Computed values

B substituting for Si at the coincidence interface of Pnma NiSi(010) with two sheets of graphene, substituting on the most open Si site, one solute atom per 1.13 nm², matched at 4:21 surface cells, rotated by 12.6°, graphene strained by 2.4% and 1% | r²SCAN+rVV10 (remark: not checked against measurements; an idealized interface, with no sites tried inside the graphene) | energy change on moving the solute from a substitutional site in bulk NiSi to the segregation site: -0.53 eV
NiSi (MnP-type), (111) twin boundary, Cu on Ni site, one solute atom per 1.14 nm² | DFT (r2SCAN) (remark: not checked against measurements) | minimum segregation energy over all sites, relative to a substitutional site in bulk NiSi (negative if bound): -0.54 eV